Calculated properties

Q: What does DD-RSH-CAM give for Pd at an interstitial site in c-boron nitride (remark: a lower state may be missing; this method missed its lab check)?
A: The highest stable defect charge state is 3 e and the lowest stable charge state is -2 e.